* the reaction CHCHO* → C2H2* + O* on Ru(10-15): rev-vdW-DF2 (remark: this method missed its lab check) activation barrier from the adsorbed reactant 0.60 eV